DFT results

formula, system, functional, remark, O IAO charge (ground state) [e]
amorphous HfO2 capped with amorphous La2O3, O atom (bonded to 4 La at 2.30 to 3.02 Å; 2.8 Å from the defect's centre; 3.0 Å into the amorphous La2O3 from the interface) at an O vacancy (charge 0; 3.5 Å into the amorphous La2O3 from the interface) in a stack, HSE06, one small model of the interface; includes a wider rearrangement of the stack; atoms move off their sites; the atoms were relaxed in a higher electronic state, -0.71
amorphous Al2O3 capped with amorphous ZrO2, O atom (bonded to 3 Zr at 2.04 to 2.21 Å; 2.0 Å from the defect's centre; 1.0 Å into the amorphous ZrO2 from the interface) at an O vacancy (charge +1; spin moment 1 μB; 1.8 Å into the amorphous ZrO2 from the interface) in a stack, HSE06, one small model of the interface, -0.79
amorphous Al2O3 on amorphous InGaZn4O7, O atom (bonded to 1 Ga at 1.86 Å and 3 Zn at 2.00 to 2.11 Å; 3.3 Å from the defect's centre; 4.2 Å into the amorphous InGaZn4O7 from the interface) at an O vacancy (charge +2; 1.0 Å into the amorphous InGaZn4O7 from the interface) in a stack, HSE06, one small model of the interface; includes a wider rearrangement of the stack, -1.15
4H-SiC(11-20)/SiO2 interface structure, O atom (bonded to 1 H at 0.98 Å and 1 Si at 1.64 Å with an angle of 112°; bonded to the added H; 1.5 Å into the amorphous SiO2 from the interface) at an O vacancy with added H (charge -1; 0.8 Å into the amorphous SiO2 from the interface) in a stack, HSE06, one small model of the interface; its carriers may lie in a trap of the stack's own; the passivant doesn't stay bonded at the defect, -0.85
SiO2 on (001)-oriented Si0.5Ge0.5 strained to match the silicon lattice, O atom (bonded to 2 Si at 1.64 to 1.65 Å with an angle of 157°; 2.6 Å from the defect's centre; 2.2 Å into the amorphous SiO2 from the interface) at an O vacancy (charge 0; 3.0 Å into the amorphous SiO2 from the interface) in a stack, HSE06, one small model of the interface; the alloy is an ordered stand-in, -0.91
amorphous SiO2 on amorphous InGaZnO4, "O atom (bonded to 2 Zn at 1.94 to 2.06 Å, 1 Ga at 1.97 Å and 1 In at 2.14 Å; 2.8 Å from the defect's centre; 3.4 Å into the amorphous InGaZnO4 from the interface) at an O vacancy with added N (charge -1; 0.9 Å into the amorphous InGaZnO4 from the interface) in a stack", HSE06, one small model of the interface, -1.05
orthorhombic Hf0.5Zr0.5O2(100) on amorphous SiO2, O atom (bonded to 2 Hf at 2.06 to 2.15 Å and 1 Zr at 2.11 Å; 2.8 Å from the defect's centre; 2.0 Å into the orthorhombic Hf0.5Zr0.5O2 from the interface) at an O vacancy with added 2 F (charge +1; spin moment 1 μB; at the interface) in a stack, HSE06, one small model of the interface; the alloy is an ordered stand-in, -0.80
SiO2 on Si(001), "added O atom (bonded to 2 Si at 1.59 to 1.68 Å with an angle of 138°; 0.8 Å into the Si from the interface) at a Si dangling bond (backed by three Si, a model of the Pb1 centre) with added O (charge +1; 0.8 Å into the Si from the interface) in a stack", HSE06, one small model of the interface; the defect has rebonded away from its first site, -0.85
amorphous HfO2 on amorphous InGa3Zn2O8, O atom (bonded to 1 Ga at 1.82 Å and 2 Zn at 1.84 to 1.93 Å; 4.4 Å from the defect's centre; 1.3 Å into the amorphous InGa3Zn2O8 from the interface) at an O vacancy with added N (charge -1; 1.0 Å into the amorphous HfO2 from the interface) in a stack, HSE06, one small model of the interface, -1.15
amorphous SiO2 capped with amorphous Al2O3, O atom (bonded to 1 Si at 1.68 Å and 2 Al at 1.89 to 1.91 Å; 2.6 Å from the defect's centre; 0.2 Å into the amorphous SiO2 from the interface) at an O vacancy with added H (charge +1; 1.1 Å into the amorphous Al2O3 from the interface) in a stack, HSE06, one small model of the interface, -0.88
a-Al2O3/bixbyite In2O3(001), O atom (bonded to 2 Al at 1.84 to 1.96 Å and 1 In at 2.21 Å; 2.0 Å from the defect's centre; 0.5 Å into the amorphous Al2O3 from the interface) at an O vacancy (charge 0; 0.1 Å into the amorphous Al2O3 from the interface) in a stack, HSE06, one small model of the interface; includes a wider rearrangement of the stack, -0.83
amorphous InGaZn4O7 capped with amorphous HfO2, O atom (bonded to 3 Zn at 1.97 to 2.08 Å and 1 Hf at 2.12 Å; 2.9 Å from the defect's centre; 0.7 Å into the amorphous InGaZn4O7 from the interface) at an O vacancy (charge +2; 2.7 Å into the amorphous InGaZn4O7 from the interface) in a stack, HSE06, one small model of the interface; includes a wider rearrangement of the stack, -1.18